Within DFT (r2SCAN), AgLi4H3 (R-3m) is found to have a least plasma energy over polarisations of 1.16 eV, a share of sunlight that a flat surface absorbs of 47 % and a ratio of the second-greatest to the greatest of the three principal plasma energies of 1. CaTe3 (Im-3m) (wavelength: 633, thickness: 10) was studied in DFT (PBEsol), where its least plasma energy over polarisations equals 7.33 eV, its width of the clear window above the lowest plasmon equals 0.00 eV, its reflectance at 633 nm equals 93 %, its plasmonic quality −ε1/ε2 at 633 nm equals 8.28, its lightness L* equals 92 and its redness a* equals -4. Within DFT (PBEsol), MgAlGe (P4/nmm) (wavelength: 250, thickness: 10) is found to have a least plasma energy over polarisations of 5.33 eV, a ratio of the second-greatest to the greatest of the three principal plasma energies of 1, a reflectance at 250 nm of 81 %, a plasmonic quality −ε1/ε2 at 250 nm of 2.60, a lightness L* of 82 and a redness a* of -5. Within DFT (PBE), AlInPt2 (I4/mcm) (wavelength: 633, thickness: 10) is found to have a least plasma energy over polarisations of 6.20 eV, a reflectance at 633 nm of 57 %, a plasmonic quality −ε1/ε2 at 633 nm of 0.30, a lightness L* of 81, a redness a* of -2 and a yellowness b* of 3. Li4AuH3 (R-3m) was studied in DFT (r2SCAN), where its least plasma energy over polarisations equals 0.90 eV, its share of sunlight that a flat surface absorbs equals 55 % and its ratio of the second-greatest to the greatest of the three principal plasma energies equals 1. Sr2TaTcO6 (Fm-3m) was studied in DFT (r2SCAN), where its least plasma energy over polarisations equals 3.10 eV, its share of sunlight that a flat surface absorbs equals 69 %, its plasmonic quality −ε1/ε2 at 633 nm equals 0.00 and its reflectance at 633 nm equals 10 %. Within DFT (r2SCAN), AlKGe (P4/nmm) is found to have a least plasma energy over polarisations of 0.14 eV, a share of sunlight that a flat surface absorbs of 63 %, a plasmonic quality −ε1/ε2 at 633 nm of 0.00 and a reflectance at 633 nm of 37 %. Within DFT (r2SCAN), half-Heusler AuLiSb is found to have a least plasma energy over polarisations of 6.34 eV, a share of sunlight that a flat surface absorbs of 35 %, a plasmonic quality −ε1/ε2 at 633 nm of 2.00, a reflectance at 633 nm of 74 %, a transmittance of daylight through a film 10 nm thick of 74 % and a contrast of the reflectance between polarisations at 633 nm of 0 points. Within DFT (r2SCAN), Al2PtLi (Fm-3m) is found to have a least plasma energy over polarisations of 7.14 eV, a share of sunlight that a flat surface absorbs of 30 %, a plasmonic quality −ε1/ε2 at 800 nm of 5.41, a reflectance at 800 nm of 92 %, a transmittance of daylight through a film 10 nm thick of 85 % and a contrast of the reflectance between polarisations at 800 nm of 0 points. Ta3Ag2TeS6 (Amm2) was studied in DFT (r2SCAN), where its least plasma energy over polarisations equals 1.79 eV, its share of sunlight that a flat surface absorbs equals 64 % and its transmittance of daylight through a film 200 nm thick equals 0.0 %. Within DFT (PBEsol), Al6SrSi4 (R-3c) (wavelength: 350, thickness: 10) is found to have a least plasma energy over polarisations of 4.27 eV, a ratio of the second-greatest to the greatest of the three principal plasma energies of 0.84, a reflectance at 350 nm of 78 %, a plasmonic quality −ε1/ε2 at 350 nm of 1.65, a lightness L* of 92 and a redness a* of 0.00. CaTeBrF (P4/nmm) was studied in r2SCAN+rVV10, where its least plasma energy over polarisations equals 0.00 eV, its share of sunlight that a flat surface absorbs equals 65 %, its plasmonic quality −ε1/ε2 at 1550 nm equals 4.58, its reflectance at 1550 nm equals 65 % and its contrast of the reflectance between polarisations at 1550 nm equals 83 points.